Compound	Space group	System	Functional	Remark	Result	experiment
F6 Na1 Ta1	P42/mcm, tetragonal	-	HSE06+BSE	-	Eb^exc of the direct-exciton ground state 3.896 eV; energy of the first bright exciton 5.823 eV; n_BSE(589 nm) 1.528	-
Ag1 O3 Ta1	C2/m, monoclinic	pressure: 3 GPa	HSE06+BSE	-	Eb^exc of the direct-exciton ground state 0.555 eV; n_BSE(589 nm) 2.280	-
Na2 Nb1 O4 Tl1	I-42m, tetragonal	ε_biax = +2% in the (110) plane, all other strains zero	HSE06+BSE	-	Eb^exc of the direct-exciton ground state 0.691 eV; energy of the first bright exciton 4.002 eV; n_BSE(589 nm) 2.150	-
O2 Se1	Pmc21, orthorhombic	(100)-plane biaxial strain: -0.75%	HSE06+BSE	-	Eb^exc of the direct-exciton ground state 1.205 eV; energy of the first bright exciton 4.293 eV; photon energy at which the absorption coefficient reaches 10 μm⁻¹ 4.120 eV; reflectance at 589 nm 13.16 %; refractive index at 589 nm 2.139	unstrained O2 Se1 (P42/mbc): refractive index = 1.76 (at 589 nm)
Al1 O6 Ta1 Ti1	P42nm, tetragonal	-	G0W0+BSE	-	Eb^exc of the direct-exciton ground state 0.509 eV; n_BSE(589 nm) 2.360	-
C4H12F4O2Se2Sn2	P-1, triclinic	-	HSE06+BSE	-	Eb^exc of the direct-exciton ground state 1.558 eV; energy of the first bright exciton 3.412 eV; n_BSE(589 nm) 1.961	-
F1 Hf1 N1	R-3m, rhombohedral	-	HSE06+BSE	-	Eb^exc of the direct-exciton ground state 0.529 eV; n_BSE(589 nm) 2.356	-
Ga1 Gd1 O3	Pm-3m, cubic	at the lattice parameters of LaGaO3	HSE06+BSE	doubtful	Eb^exc of the direct-exciton ground state 0.740 eV; energy of the first bright exciton 3.501 eV; photon energy at which the absorption coefficient reaches 10 μm⁻¹ 3.462 eV; reflectance at 589 nm 13.94 %; refractive index at 589 nm 2.192	-
dehydroxylated pyrophyllite (Al2Si4O11)	P-1, triclinic	-	HSE06+BSE	-	Eb^exc of the direct-exciton ground state 1.288 eV; energy of the first bright exciton 4.862 eV; n_BSE(589 nm) 1.563	-
Al1 Li1 O2	P63/mmc, hexagonal	pressure: 12 GPa	HSE06+BSE	-	Eb^exc of the direct-exciton ground state 0.650 eV; energy of the first bright exciton 5.489 eV; n_BSE(589 nm) 1.763	Al1 Li1 O2 (orthorhombic, Pna21) at ambient pressure: refractive index = 1.615 (at 589 nm, greatest principal value)
Ca1 La2 O6 Sn1	R-3, rhombohedral	-	G0W0+BSE	doubtful	Eb^exc of the direct-exciton ground state 0.625 eV; energy of the first bright exciton 6.158 eV; n_BSE(589 nm) 2.043	-
CH3GeNO	Pnma, orthorhombic	pressure: 4 GPa	HSE06+BSE	-	Eb^exc of the direct-exciton ground state 1.788 eV; energy of the first bright exciton 5.197 eV; n_BSE(589 nm) 1.856	-
As2 O2 S1	P1, triclinic	ordered, space group P1, 56% unlike pairs	G0W0+BSE	-	Eb^exc of the direct-exciton ground state 0.863 eV; energy of the first bright exciton 4.083 eV; n_BSE(589 nm) 2.098	-
F6 Ga1 K3	I4/m, tetragonal	-	HSE06+BSE	-	Eb^exc of the direct-exciton ground state 2.103 eV; energy of the first bright exciton 6.659 eV; n_BSE(589 nm) 1.468	-
O8 V2 Zn3	R-3m, rhombohedral	(0001)-plane biaxial strain: +2%	HSE06+BSE	-	Eb^exc of the direct-exciton ground state 1.062 eV; energy of the first bright exciton 3.644 eV; n_BSE(589 nm) 2.177	-
Mg4 O8 Sn1 Ti1	P-1, triclinic	-	HSE06+BSE	-	Eb^exc of the direct-exciton ground state 1.284 eV; energy of the first bright exciton 3.482 eV; n_BSE(589 nm) 2.017	-
H1 K1 P1	P1, triclinic	[100] axis strained uniaxially by +3%	G0W0+BSE	-	Eb^exc of the direct-exciton ground state 0.924 eV; energy of the first bright exciton 2.976 eV; n_BSE(589 nm) 1.991	-
C2H9N4O4As	Cc, monoclinic	pressure: 1.5 GPa	HSE06+BSE	-	Eb^exc of the direct-exciton ground state 2.351 eV; energy of the first bright exciton 4.992 eV; n_BSE(589 nm) 1.798	-
hcp Ar	P63/mmc, hexagonal	pressure: 1 GPa	HSE06+BSE	-	Eb^exc of the direct-exciton ground state 2.015 eV; energy of the first bright exciton 8.418 eV; n_BSE(589 nm) 1.459	Ar (fcc, Fm-3m) at ambient pressure: exciton binding energy = 2.36 eV (Wannier series Rydberg from n>1 states; n=1 exciton deviates, exciton series spectra); Ar (solid, Fm-3m) at ambient pressure: refractive index = 1.29 (20 K)
Kr	P63/mmc, hexagonal	-	G0W0+BSE	-	Eb^exc of the direct-exciton ground state 2.061 eV; energy of the first bright exciton 9.750 eV; photon energy at which the absorption coefficient reaches 10 μm⁻¹ 9.508 eV; reflectance at 589 nm 2.398 %; refractive index at 589 nm 1.367; refractive index at 193 nm 1.461	Kr (solid, Fm-3m): exciton binding energy = 1.5 eV (Frenkel exciton ground state), refractive index = 1.367 (at 589 nm, 67 K)
CGa4Cl6O	R3m	-	HSE06+BSE	-	Eb^exc of the direct-exciton ground state 1.140 eV; energy of the first bright exciton 2.640 eV; n_BSE(589 nm) 2.232	-
N	Cmcm, orthorhombic	pressure: 4.5 GPa	G0W0+BSE	-	Eb^exc of the direct-exciton ground state 4.610 eV; energy of the first bright exciton 11.34 eV; n_BSE(589 nm) 1.430	N2 (solid) at ambient pressure: refractive index = 1.22 (4 K)
Ca1 Cl4 Sn1	C2/m, monoclinic	ε_biax = +3.6% in the (100) plane, all other strains zero	HSE06+BSE	-	Eb^exc of the direct-exciton ground state 0.600 eV; energy of the first bright exciton 3.344 eV; n_BSE(589 nm) 2.168	-
Bi1 F6 Li1 Rb2	Fm-3m, cubic	-	HSE06+BSE	-	Eb^exc of the direct-exciton ground state 1.876 eV; energy of the first bright exciton 4.833 eV; n_BSE(589 nm) 1.669	-